Q: What does HSE06 give for Cs2HgSnTe4 (space group I-42m)?
A: The calculated E_gap is 1.34 eV.

Task: estimate the optB86b-vdW result for SnP2S (space group Pmn2_1).
Answer: calculated E_gap 0.00 eV

Q: What does HSE06 give for Sc2Hf5O13 (space group P1)?
A: The calculated E_gap is 6.01 eV.

Q: What does DD-r²SCANH with spin-orbit coupling give for Ba(PF6)2 (barium hexafluorophosphate) (space group P-1)?
A: The calculated E_gap is 14.63 eV.